Simulation summary

Compound  System  Theory  Remark  Surface density of contacts between the film's Zr and the electrode's Mo [per nm²]  Shortest Zr(film)–Mo(electrode) distance [angstrom]  Average Zr(film)–Mo(electrode) bond length [angstrom]
a shorted capacitor of monoclinic (P21/c) Hf0.5Zr0.5O2 (001) between Mo(110) electrodes  8 cation planes thick, ordered alloy, clamped to the polar phase's lattice, twofold axis a along the polar phase's long axis, bcc Mo strained to fit the film, abrupt single-domain model, at the narrower of its two interfaces  r2SCAN+rVV10  not checked against measurements  15.1  2.96  3.49